Calculated properties

When Zn2SnO4 (P4122) with Hf replacing 12.5% of the Zn atoms, i.e. 3.1×10²¹ Hf atoms per cm³ (periodic neutral impurity centers of point group 1, first coordination shell of 6 O, pristine r2SCAN lattice vectors, non-SOC calculation) is calculated with HSE06 on r²SCAN geometries (remark: not checked against measurements; another form is close in energy, and other methods may prefer it), the shift of the valence band maximum on doping, referenced to the host atomic cores is -0.080 eV, the band-unfolding weight of the VBM state is 64 % and the proportion of the VBM wavefunction residing on Hf is 0.7 %.
We ran GGA-PBEsol on a SrTiO3-based perovskite alloy with 2 Ca on the Sr sublattice and 2 Hf on the Ti sublattice per 8 formula units (SG P1, 1 SQS cell, unstressed, pc axes a ≤ b ≤ c) (remark: not checked against measurements; the perovskite cell's tilts and polarity may come from its cation order) and found that its largest cell-angle deviation Δθ_max from 90° is 0.1 degrees.
We ran r²SCAN on interstitial C in 3C-SiC [F-43m] (3C polytype, charge 0, D2d symmetry, local vibrational mode: the highest of 2, mainly a stretch of C-C) (remark: the ground state's spin is unsure) and found that its harmonic vibrational frequency shift on substituting ¹³C for the defect's ¹²C is -27.6 cm-1 and its ¹²C→¹³C isotope shift of the harmonic frequency for one C atom 1.38 Å from the defect's C is -27.5 cm-1.
When zinc blende AlN with Be on 4.17% of the cation sites and Ge on 4.17% of the cation sites (stress-free, one quasi-random Al44Be2Ge2N48 cell) is calculated with DFT-LDA (remark: not checked against measurements), the energy relative to the wurtzite phase is 49.4 meV per formula unit.
When the reaction Zn(C2H5)2* → Zn(C2H5)* + C2H5* on Ir(111) precovered with 2.5 Me-amd per nm² (1.61 nm² cell, Me-amd: N,N'-dimethylacetamidinate) is calculated with harmonic transition-state theory on RPBE//rev-vdW-DF2 (remark: the saddle is mainly another motion than the bond's breaking; may be too fast, as any rise to the separated fragments isn't counted), the log10(s_r) at 300 °C, with s_r the reactive sticking coefficient without blocking by the layer is -14.3.
We ran r²SCAN on a titanium-on-aluminum substitution (Ti_Al) in wurtzite AlN [P63mc] (charge state -1, 2 unpaired electrons) and found that its titanium–nitrogen distance for the 3 closest nitrogen neighbors is 2.06 Å, its force constant k of the Ti–N stretch (3 nearest N atoms) is 9.1 eV/Å², its interatomic distance r(Ti–N) to the 4th closest N atom is 2.22 Å and its spring constant along the line from titanium to the 4th closest nitrogen atom is 4.4 eV/Å².
We ran r²SCAN+rVV10 on a loss peak (mostly the Si-H stretch of SiH bonded to three Si) in the infrared difference spectrum (after less before, reacting groups only, field normal to the surface, 20 cm-1 line width) of the step Si-H* + Ir(acac)3 → Si-Ir(acac)2* + Hacac on hydrogen-terminated silicon (100)-(2×1) with one hydrogen atom at each end of every dimer (computational cell 1.2 nm² in area) (remark: the product may have lower forms) and found that its harmonic frequency ω is 2162 cm-1.
We ran HSE on a vacant antimony site (Vac_Sb) in zinc-blende GaSb [F-43m] (spin magnetic moments of 1 and 0 μB in charge states 0 and -1, respectively) (remark: one charge is never the lowest (negative U); the same atoms are lower as another defect; such values missed their lab check) and found that its energy released on relaxing charge state -1 from the equilibrium geometry of charge state 0 to its own is 0.44 eV.
We ran PBE0-D3(BJ)/SMD//B3LYP-D4 on the aqueous cleavage of the Si-Si bond of SiH3-SiH3 (a cluster model of silicon) by HF2⁻ (6 further explicit waters, etchant at 1 mol/L, direct path with no adduct) (remark: this method missed its lab check) and found that its ΔG of the reactant complex vs. separated reactants (25 °C) is 31.9 kJ/mol, its Gibbs free energy of the transition state (Si–F formation, Si–Si cleavage and 2 H transfers) relative to the separated reactants at 25 °C is 104.0 kJ/mol and its Gibbs free energy change from the separated reactants to the product complex at 25 °C is -46.4 kJ/mol.
When the reaction [MoO2(C2HO4)2(H2O)](aq) ⇌ [MoO2(C2H2O4)(C2O4)(OH)]⁻(aq) + H⁺(aq) (ligand, in any protonation state: oxalate) is calculated with PBE0-D3(BJ)/SMD//B3LYP-D4 with no outer waters and a literature proton hydration energy (remark: the same calculation in ωB97M-V/SMD missed its lab check; the method's mean absolute error on like measurements is 4.1 log units), the pK_a at 25 °C is -6.1.
We ran r²SCAN+rVV10 on the reaction P-O + CH3OH → P-OCH3 + H-O of one molecule with one P-O bond in phosphosilicate glass (P/Si molar ratio 0.125, simulated as Si32P4O74) (reactant state with the molecule adjacent to one representative 1.56 Å bond, target P linked to 4 O, leaving-group O linked to 1 P and 1 Si at 124° to that bond) (remark: the glass is a bond-switching model) and found that its net Bader charge of the phosphorus atom under attack is 3.78 e, its net Bader charge on the departing O is -1.59 e, its q_Bader(O of the molecule) is -1.18 e and its QTAIM charge of the transferred H atom is 0.63 e.
When an O atom (bonded to 3 In at 2.04 to 2.19 Å) in amorphous ternary oxide containing indium and gallium in a mole ratio of 3 to 1 (non-defective cell, melt-quench realization 7) is calculated with r²SCAN (remark: such values missed their lab check; a learned potential made the glass), the ¹⁷O C_Q is 4.80 MHz and the quadrupole asymmetry parameter η is 0.47.
We ran r²SCAN on diffusive transport of molybdenum in the bulk of rhodium (remark: this method missed its lab check) and found that its energy penalty for substitutional occupancy by Mo relative to its most stable state there is 0.00 eV and its energy of the Mo_Rh–v_Rh pair above the most favourable Mo configuration there is 1.73 eV.
When gaseous NbMe4 (name: tetramethylniobium) is calculated with binary-encounter-Bethe (BEB) theory on G0W0 levels//ωB97X-D3(BJ) (remark: not checked against measurements), the peak electron-impact TICS is 20.1 Å² and the electron kinetic energy at the ionisation cross-section peak (E_peak) is 68 eV.
When cleavage through a sheet of Ca on Cu sites in the (100) plane of Cu [Fm-3m] (3.92 Ca per nm² or 1 per 4 primitive cells of the plane, neutral cell, cut between atomic planes 1.79 Å apart, with Ca in the crystal before cleaving) is calculated with r²SCAN, the Ca Bader charge is 1.18 e, the d_min(Ca-Cu) is 2.527 Å and the out-of-plane expansion at the sheet is 0.45 Å.
When breakdown of Al(C2H5)2F already adsorbed on Al/Ru-terminated RuAl(110) into Al(C2H5)F* and C2H5* is calculated with r²SCAN+rVV10//rev-vdW-DF2 (remark: the same calculation in rev-vdW-DF2 missed its lab check; the slab's lower magnetic state isn't used), the forward activation barrier from the adsorbed reactant is 0.11 eV and the transition-state energy relative to the gas-phase reactant is -2.25 eV.
When In on Ge's site next to interstitial F in diamond-cubic Ge [Fd-3m] (in its lowest form at each charge) is calculated with HSE (remark: the pair may not be bound; it may have changed its form; a charge isn't stable at this strain), the thermodynamic transition level 0/-2 above the valence band edge for +2% biaxial strain on (001), in the most stable defect orientation is 0.464 eV.
We ran r²SCAN ΔSCF on r²SCAN+rVV10 geometries on a C atom (in C4H10Ga; bonded to 2 H, C and Ga; one of 2 alike) of reacted GaEt3 (split into C4H10Ga (on Al) and C2H5 (on Al)) on pristine Al(111) (surface coverage 0.91 nm⁻²) (remark: not checked against measurements; other products may be lower) and found that its core-level C 1s binding-energy shift (relative to C bonded to 2 H, C and Ga in gaseous GaEt3, after adding the adsorbate-free surface's work function) is -1.88 eV, its initial-state part of the C 1s shift (relative to C bonded to 2 H, C and Ga in gaseous GaEt3, after adding the adsorbate-free surface's work function) is 0.44 eV and its final-state (screening) part of the C 1s shift (relative to C bonded to 2 H, C and Ga in gaseous GaEt3, after adding the adsorbate-free surface's work function) is -2.32 eV.
We ran PBEsol on HSE06 geometries on a cadmium-on-gallium substitution (Cd_Ga) in α-GaN (charge 0, spin 1/2, about Cs symmetry, nucleus: Cd with 4 N at 2.14 to 2.26 Å, part of the defect, 2.26 Å from the atom with the most spin) and found that its local spin population from Voronoi analysis is 0.033 electrons.
When the reaction B-C + CH3OH → B-OCH3 + H-C of one molecule with one B-C bond in amorphous SiBCN with 8% H (modelled as Si28B24N54C8H10) (mean over 3 typical bonds) is calculated with rev-vdW-DF2 on r²SCAN+rVV10 geometries (remark: barely checked against measurements; the glass is a bond-switching model; this glass's gap and easiest reactions may be those of defects; probably about 0.2 eV too low, to judge by coupled cluster on molecules; many such bonds gave no path), the energy of the transition state with respect to the separated reactants (free molecule and glass) is 1.88 eV.
We ran HSE on a molybdenum-on-titanium substitution (Mo_Ti) in rutile O2Ti (net spin moment: 2 μB for charge 0, 3 μB for charge -1, metastable defect configuration for charge 0) (remark: depends on the cell's size; the host also self-traps holes; such energies were too low in their lab check) and found that its vertical PL energy, valence band hole captured by the defect at q = -1 is 2.02 eV.
When a silicon-on-yttrium substitution (Si_Y) in C-type O3Y2 (charge state 0, total spin 1/2, Y site with CN = 6 (avg. Y–O 2.28 Å), point group ≈ C1) is calculated with DD-PBE0 on HSE06 geometries (remark: this charge is never the stable one), the total spin population on the O atoms is 0.38 electrons, the total spin population on the Si atoms is 0.01 electrons and the total spin population on the Y atoms is 0.62 electrons.
We ran r²SCAN ΔSCF on r²SCAN+rVV10 geometries on an F atom (bonded to C; F-C 1.43 Å; one of 2 alike) of intact adsorbed hexafluorobutadiene on clean monoclinic HfO2(001) surface (surface coverage 0.95 nm⁻²) (remark: not checked against measurements; the surface is metastable, as it has a lower form; at best metastable, as a reacted form is lower; a bond of the surface opens) and found that its F 1s CLS relative to gas-phase C4F6 (F bonded to C, averaged over 2 atoms) is -2.87 eV, its initial-state contribution to the F 1s XPS shift relative to F bonded to C in the isolated C4F6 molecule, averaged over 2 such atoms is -1.06 eV and its final-state relaxation contribution to the F 1s core-level binding-energy shift vs. gaseous C4F6 (F bonded to C, mean over 2 such atoms) is -1.81 eV.
When a Zn atom (bonded to 4 O; 3.64 Å from the defect) at an O vacancy holding one H (charge -1; as H on metal; the missing O was bonded to 2 In and 2 Zn; nearest metals Zn at 1.7 Å, In at 1.8 Å, Zn at 2.0 Å, In at 2.4 Å and In at 3.5 Å) in amorphous mixed oxide of indium, gallium and zinc in the atomic proportions 2:1:3 is calculated with HSE06 on r²SCAN geometries (remark: such values missed their lab check; a learned potential made the glass; it may ionize in a larger cell; metals trap two of the electrons, and in HSE06 such forms are almost never as stable as charge +1), the ⁶⁷Zn NMR quadrupolar coupling parameter C_Q is 15.4 MHz.